{"formula": "amorphous In-Zn oxide (In:Zn = 1:5)", "case": "Zn atom (bonded to 5 O; 3.70 Å from the defect) at an O vacancy with one H 2.6 Å away (charge +1; as H on metal; the missing O was bonded to 1 In and 3 Zn; the metals nearest to the vacant site are Zn at 2.4 Å, Zn at 2.6 Å, Zn at 2.7 Å, In at 2.9 Å and Zn at 3.1 Å)", "xc": "HSE06 on r2SCAN geometries", "remark": "such values missed their lab check; a learned potential made the glass; includes a lasting rearrangement of the glass", "⁶⁷Zn NQCC (C_Q) [MHz]": -22.5}
{"formula": "amorphous Ga-Zn mixed oxide with a molar Ga-to-Zn ratio of 1:1", "case": "Zn atom (bonded to 4 O; 2.69 Å from the defect) at interstitial H (charge +1; as a hydroxyl; nearest metals Zn at 2.3 Å, Ga at 2.3 Å, Zn at 2.4 Å, Ga at 2.6 Å and Ga at 2.6 Å)", "xc": "r²SCAN", "remark": "such values missed their lab check; a learned potential made the glass; the sign means little, as η is near 1", "⁶⁷Zn NQCC (C_Q) [MHz]": 28.8, "EFG asymmetry parameter η": 0.91}
{"formula": "amorphous Ga-Zn mixed oxide with a molar Ga-to-Zn ratio of 1:5", "case": "Zn atom (bonded to 4 O at 1.96 to 2.15 Å), defect-free, quenched sample 7", "xc": "HSE06 on r2SCAN geometries", "remark": "such values missed their lab check; a learned potential made the glass", "⁶⁷Zn NQCC (C_Q) [MHz]": -15.9}
{"formula": "amorphous In-Zn oxide (In:Zn = 1:2)", "case": "Zn atom (bonded to 4 O; 3.14 Å from the defect) at an O vacancy with one H 2.4 Å away (charge -1; as H on metal; the missing O was bonded to 2 In and 2 Zn; the metals nearest to the vacant site are In at 1.8 Å, Zn at 2.2 Å, In at 2.4 Å, Zn at 2.4 Å and Zn at 3.5 Å)", "xc": "HSE06 on r2SCAN geometries", "remark": "such values missed their lab check; a learned potential made the glass; it may ionize in a larger cell; metals trap two of the electrons, and in HSE06 such forms are almost never as stable as charge +1; the sign means little, as η is near 1", "⁶⁷Zn NQCC (C_Q) [MHz]": -19.1}
{"formula": "amorphous Ga-Zn oxide (Ga:Zn = 1:2)", "case": "Zn atom (bonded to 4 O at 1.91 to 2.15 Å), defect-free, quenched sample 5", "xc": "HSE06 on r2SCAN geometries", "remark": "such values missed their lab check; a learned potential made the glass; the sign means little, as η is near 1", "⁶⁷Zn NQCC (C_Q) [MHz]": 24.8}
{"formula": "amorphous In-Zn mixed oxide with a molar In-to-Zn ratio of 1:1", "case": "Zn atom (bonded to 3 O; 3.83 Å from the defect) at an O vacancy (charge +2; the missing O was bonded to 1 In and 2 Zn; nearest metals Zn at 2.0 Å, Zn at 2.1 Å, In at 2.2 Å, Zn at 3.4 Å and Zn at 3.6 Å)", "xc": "LAK on r2SCAN geometries", "remark": "such values missed their lab check; a learned potential made the glass", "⁶⁷Zn NQCC (C_Q) [MHz]": 55.3}
{"formula": "amorphous In-Zn mixed oxide with a molar In-to-Zn ratio of 1:3", "case": "Zn atom (bonded to 4 O at 1.93 to 2.06 Å), defect-free, quenched sample 5", "xc": "r²SCAN", "remark": "such values missed their lab check; a learned potential made the glass", "⁶⁷Zn NQCC (C_Q) [MHz]": 29.3, "EFG asymmetry parameter η": 0.09}
{"formula": "amorphous In-Zn oxide (In:Zn = 2:1)", "case": "Zn atom (bonded to 4 O; 2.62 Å from the defect) at an O vacancy with one H 3.3 Å away (charge -1; as H on metal; the missing O was bonded to 3 In and 1 Zn; the metals nearest to the vacant site are In at 1.8 Å, In at 1.9 Å, In at 2.0 Å, In at 3.4 Å and In at 3.5 Å)", "xc": "HSE06 on r2SCAN geometries", "remark": "such values missed their lab check; a learned potential made the glass; metals trap two of the electrons, and in HSE06 such forms are almost never as stable as charge +1", "⁶⁷Zn NQCC (C_Q) [MHz]": 26.7}
{"formula": "non-crystalline In–Ga–Zn oxide with [In]:[Ga]:[Zn] = 2:1:3", "case": "Zn atom (bonded to 4 O at 1.86 to 2.09 Å), defect-free, quenched sample 3", "xc": "HSE06 on r2SCAN geometries", "remark": "such values missed their lab check; a learned potential made the glass", "⁶⁷Zn NQCC (C_Q) [MHz]": -29.0}